compound  functional  VBO (film relative to the substrate) [eV]  CBO (film relative to the substrate) [eV]
SrBi<sub>2</sub>O<sub>4</sub>(100) on top of LiF(100)  r2SCAN+rVV10 with HSE06 band edges  3.81  -4.50